DFT results

PdNi2AgIn2 (space group No. 65) | HSE03 | DOS within ~0.2 eV of EF 0.352 states/eV per atom
AgLi2PS4 (space group No. 121), under +2.25% shear between [100] and [001] | DFT-HSE06 | lowest optical phonon frequency at Γ (imaginary shown as negative) 53.98 cm^-1
NbCuCo4 (space group No. 216) | DFT-r2SCAN | magnetization M 0.93 Bohr magnetons per atom
AgInSe (space group No. 63), lattice fixed to that of KInSe | HISS | DOS within ~0.2 eV of EF 0.187 states/eV per atom
BaPdCuGa (space group No. 160) | PET-OMat-S (machine-learned potential) | ΔHf -0.45 eV/atom
Pb3Si5 (space group No. 160) | DFT (LDA) | ΔHf 0.34 eV/atom
Mo3TiC2Ge2 (space group P3m1), on the lattice of Nb3TiC2Ge2 | DFT-r2SCAN | electron-phonon resistivity at 300 K 48.4 μΩ-cm
InRhPdZn (space group No. 216), lattice fixed to that of CdRhPdZn | DFT-r2SCAN (remark: without LO-TO splitting) | highest Γ-point phonon frequency 194 cm^-1
Ti4AsInN2 (space group No. 187) | DFT (LDA) (remark: doubtful: it includes the strain energy of another functional's geometry) | ΔHf -1.60 eV/atom
Sr2SeTe (space group No. 166) | DFT (LDA) | mean atomic volume 31.7 Å³ per atom
CaAsH (space group No. 11) | DFT-HSE06 | calculated energy band gap 1.04 eV
BaSrF2 (space group R-3m) | SOGGA | lowest optical phonon frequency at Γ (imaginary shown as negative) 72.21 cm^-1
Ga2Al3As3Sb2 (space group No. 44) | r2SCAN+SOC | calculated energy band gap 0.93 eV
SrLaAg2Sb2 (space group No. 164) | LDA (VWN) | DOS within ~0.2 eV of EF 0.396 states/eV per atom
Ir3Ga2Al (space group No. 123), +0.75% equibiaxial strain in (001) | DFT-r2SCAN | strain perpendicular to the (001) plane -0.757 %
ZrRuAl2 (space group No. 216) | WC | calculated smallest direct gap 0.271 eV
CdIn2PbO6 (space group No. 146) | r2SCAN+rVV10 | electron effective mass 0.16 m_0
Hf2MoTl (space group No. 65) | MS-PBEl | DOS within ~0.4 eV of EF 0.552 states/eV per atom
BaSiP2O8 (space group No. 12), P = 1.5 GPa | MACE-MPA-0 (machine-learned potential) | mean atomic volume 12.8 Å³ per atom
chalcopyrite CuBSe2, -3% equibiaxial strain in (100) | HISS+SOC | calculated smallest direct gap 2.466 eV | strain energy Es 15.87 meV/atom | average in-plane normal stress (+ tensile, − compressive) -5.165 GPa
TlGaCl6 (space group No. 148) | TM | ΔHf -0.94 eV/atom
Cs2NaRhF6 (space group No. 225) | DFT-r2SCAN | volumetric mass density 5.054 g/cm^3 | nearest-neighbor distance averaged over all atoms 2.256 angstrom | unit-cell parameter a 8.727 angstrom | Na-site bond length averaged over the 6 nearest neighbours 2.362 angstrom
Bi2O3 (space group No. 167) | DFT-HSE06 | calculated energy band gap 3.43 eV [lab value: Bi2O3 (α, monoclinic, P21/c): band gap = 2.85 eV]
ZrS2 (space group No. 166) | r2SCAN+rVV10 | mean atomic volume 23.4 Å³ per atom